{"compound": "As2BGa", "space_group": "P3m1, No. 156", "system": "(0001) biaxial strain, ε = +1.2%", "method": "PBEsol+D3", "remark": "doubtful: the gap is so narrow that the bands may be crossed or inverted", "calculated lowest direct band-gap energy E_dir [eV]": 0.084}